Computed values

At the r²SCAN level, Ca2Mn2C2N in #12 shows a maximum local spin magnetic moment μ_spin within a sphere of 1.79 μ_B.
According to r²SCAN, Hf2VB2 in P4/mbm has a maximum local spin magnetic moment μ_spin within a sphere of 1.88 μ_B and an energy difference E_non-AM − EAM between the most stable non-altermagnetic and altermagnetic orders of -83 meV per magnetic atom.
At the r²SCAN level, Y2MnB6 in #55 shows a maximum local spin magnetic moment μ_spin within a sphere of 2.19 μ_B and an energy difference E_non-AM − EAM between the most stable non-altermagnetic and altermagnetic orders of -47 meV per magnetic atom.
According to r²SCAN, Cm5Re2O12 in C2/m has a maximum local spin magnetic moment μ_spin within a sphere of 6.36 μ_B.
According to r²SCAN, MgTi2CoIr2Al2 in #115 has a maximum local spin magnetic moment μ_spin within a sphere of 1.55 μ_B.
At the r2SCAN+U level, MnAsO4 in Cmmm shows a maximum local spin magnetic moment μ_spin within a sphere of 3.27 μ_B.
At the r2SCAN+rVV10 level, Ba2Mn2Sb2O in #194 shows a maximum local spin magnetic moment μ_spin within a sphere of 3.67 μ_B and an energy difference E_non-AM − EAM between the most stable non-altermagnetic and altermagnetic orders of -44 meV per magnetic atom.
According to r2SCAN+U, AcFe2RhO6(O2) in P2/m has a maximum local spin magnetic moment μ_spin within a sphere of 3.68 μ_B.
According to r²SCAN, AlTi2V2S8 in #44 has a maximum local spin magnetic moment μ_spin within a sphere of 1.75 μ_B and an energy difference E_non-AM − EAM between the most stable non-altermagnetic and altermagnetic orders of -146 meV per magnetic atom.
At the r2SCAN+rVV10 level, Mg3MnSe4 in #31 shows a maximum local spin magnetic moment μ_spin within a sphere of 4.32 μ_B and an energy difference E_non-AM − EAM between the most stable non-altermagnetic and altermagnetic orders of -1.9 meV per magnetic atom.
At the r²SCAN level, TiNb2Sn in #40 shows a maximum local spin magnetic moment μ_spin within a sphere of 0.36 μ_B.
At the r²SCAN level, FeAl2B2 in P4/mbm shows a maximum local spin magnetic moment μ_spin within a sphere of 0.73 μ_B, an average spin splitting in the highest 1 eV of occupied states of 0.040 eV, an average spin splitting within 1 eV above the conduction band minimum of 0.016 eV, a largest transport spin polarization of 0.0 % and an energy difference E_non-AM − EAM between the most stable non-altermagnetic and altermagnetic orders of 2.4 meV per magnetic atom.
At the r2SCAN+U level, Cu2As2O7 in C2/m shows a maximum local spin magnetic moment μ_spin within a sphere of 0.75 μ_B.
At the r²SCAN level, GdAg2 in #139 shows a maximum local spin magnetic moment μ_spin within a sphere of 7.14 μ_B.
According to r²SCAN, AgNiCo4S8 in #216 has a maximum local spin magnetic moment μ_spin within a sphere of 1.03 μ_B.
According to r²SCAN, VSe in #194 has a maximum local spin magnetic moment μ_spin within a sphere of 2.39 μ_B and an energy difference E_non-AM − EAM between the most stable non-altermagnetic and altermagnetic orders of -76 meV per magnetic atom.
At the r²SCAN level, Gd2SiO4Te in #57 shows a maximum local spin magnetic moment μ_spin within a sphere of 6.91 μ_B and an energy difference E_non-AM − EAM between the most stable non-altermagnetic and altermagnetic orders of -0.6 meV per magnetic atom.
According to r²SCAN, Li2MnHf2Se6 in #12 has a maximum local spin magnetic moment μ_spin within a sphere of 4.40 μ_B.
According to r2SCAN+U, BiCoSnO5 in #15 has a maximum local spin magnetic moment μ_spin within a sphere of 2.83 μ_B.
At the r2SCAN+rVV10 level, YMnInTe3 in #63 shows a maximum local spin magnetic moment μ_spin within a sphere of 4.22 μ_B.
At the r²SCAN level, CrSb2F in I4/mmm shows a maximum local spin magnetic moment μ_spin within a sphere of 3.56 μ_B.
At the r2SCAN+U+rVV10 level, SrFe2Cl8 in #15 shows a maximum local spin magnetic moment μ_spin within a sphere of 3.86 μ_B and an energy difference E_non-AM − EAM between the most stable non-altermagnetic and altermagnetic orders of -3.8 meV per magnetic atom.
At the r2SCAN+rVV10 level, SnVTe4 in #12 shows a maximum local spin magnetic moment μ_spin within a sphere of 1.77 μ_B.
According to r²SCAN, LaFe2Al9 in #191 has a maximum local spin magnetic moment μ_spin within a sphere of 0.85 μ_B.
According to r2SCAN+U, KBa2Cr2F11 in #139 has a maximum local spin magnetic moment μ_spin within a sphere of 2.37 μ_B.
According to r²SCAN, RbTi5Se8 in #12 has a maximum local spin magnetic moment μ_spin within a sphere of 0.73 μ_B.
At the r²SCAN level, Ti6VGa in Amm2 shows a maximum local spin magnetic moment μ_spin within a sphere of 2.09 μ_B.
According to r2SCAN+U, Mg2Mn3O7 in #2 has a maximum local spin magnetic moment μ_spin within a sphere of 3.25 μ_B.
According to r²SCAN, Ag2Cr3TaS8 in #10 has a maximum local spin magnetic moment μ_spin within a sphere of 2.72 μ_B.
At the r2SCAN+U level, Co7O2(AsO6)(AsO4) in #74 shows a maximum local spin magnetic moment μ_spin within a sphere of 2.59 μ_B, an average spin splitting in the highest 1 eV of occupied states of 0.017 eV, an average spin splitting within 1 eV above the conduction band minimum of 0.006 eV and an energy difference E_non-AM − EAM between the most stable non-altermagnetic and altermagnetic orders of 0.0 meV per magnetic atom.
According to r²SCAN, Mg2CrGa3 in #63 has a maximum local spin magnetic moment μ_spin within a sphere of 2.93 μ_B.
According to r²SCAN, Rh2O2F3 in #15 has a maximum local spin magnetic moment μ_spin within a sphere of 0.25 μ_B.